DFT results

crystal & system & functional & remark & net areal density of Co atoms added per cycle at 300 °C [atoms/nm²] & net areal density of Si atoms added per cycle at 300 °C [atoms/nm²] \\
\hline
thermal ALD of CoSi2 on Si-terminated CoSi2(111) from Co(iPr-amd)2, then SiH3Cl & doses: 10 Pa for 2 s then 100 Pa for 10 s, with 5 s purges, iPr-amd: N,N'-diisopropylacetamidinate & a mean-field microkinetic model on rev-vdW-DF2 (worse than guessing on published processes) & this model missed its lab check; growth from the precursor alone may be false; the precursor already loosens a ligand as it lands; the model has no sink for the precursor's carbon, so any that stays limits growth; some by-products' volatility is assumed; saturation is unsure, as dense layers rebuild the surface; unlimited, CVD-like growth from an endless supply of gas, with solid C favoured & 1.9 & 3.9 \\